First-principles data

formula, symmetry, functional, free-carrier plasma frequency [eV], rms band velocity at the Fermi level [×10⁵ m/s], product of electrical resistivity ρ and carrier mean free path λ [×10⁻¹⁶ Ω m²], "ħω_p,min [eV]", "ωp,max [eV]", ρ0λ along the best axis [×10⁻¹⁶ Ω m²]
Hf2Zr3Rh3, Immm, r2SCAN meta-GGA, 3.86, 3.39, 12.5, 2.68, 4.72, 8.01